K3Mn2ZnF9 (P4/mmm) was studied in PBE+U, where its atomic volume equals 15 Å3/atom.

Ga3In3S2Se4 (Cm, #8) (uniaxially strained by -3% along [100]) was studied in GLLB-SC, where its conduction-band effective mass equals 0.15 m₀.

Within DFT (LDA), ReMoSe4 (Cm, #8) (with the lattice vectors of MoReTe4) is found to have a calculated bandgap energy of 0.0 eV.

Within DFT (LDA), Ti2WAl5 (Pmm2) (+2% biaxial strain in the (001) plane) is found to have a mean density of states in a window of roughly ±0.2 eV centred on EF of 0.561 states/eV per atom.

AgIn2Au (Cmmm) was studied in DFT-PBE, where its mean density of states in a window of roughly ±0.2 eV centred on EF equals 0.347 states/eV per atom and its mean Fermi velocity ⟨vF⟩ equals 9.792 10⁵ m/s.

Al2GaN3 (Cm, #8) (+1% (001) biaxial strain, out-of-plane dimension fixed) was studied in DFT-PBE, where its conduction-band effective mass equals 0.25 m₀.

Within DFT-PBEsol, Ni4PdCoFe2 (Pmmm, #47) (uniaxially strained by -0.75% along [010]) is found to have a cell parameter a of 3.535 Å, a b lattice parameter of 3.578 Å, a lattice parameter c of 7.069 Å, a volumetric mass density of 9.504 g/cm^3, an average nearest-neighbor distance of 2.472 Å and a shortest Ni–neighbor distance in the first coordination shell of 2.458 Å.

In experiments on Si0.5Ge0.5 (alloy, amorphous), the optical gap is 1.43 eV (film, hydrogenated a-Si,Ge:H, about 50 at.% Ge, magnetron sputtered, Tauc plot). SiGe (I212121) was studied in WC, where its calculated bandgap energy equals 0.3 eV.

Nb2AlScO8 (C222, #21) was studied in DFT-r2SCAN, where its cell parameter a equals 5.469 Å, its b lattice parameter equals 9.846 Å, its lattice parameter c equals 5.481 Å, its volumetric mass density equals 4.340 g/cm^3 and its average nearest-neighbor distance equals 1.947 Å.

Al2SeS (P3m1, #156) was studied in PBE+D3(BJ), where its ΔEf equals -0.8 eV atom⁻¹.

Within PET-MAD-S 1.6 (machine-learned potential), Bi2Ag3AsSe6 (P-3m1, #164) is found to have a ΔEf of -0.2 eV atom⁻¹.

Within RPBE, Al2LuLaO6 (P4/mmm, #123) (remark: doubtful: it includes the strain energy of another functional's geometry) is found to have a ΔEf of -2.9 eV atom⁻¹.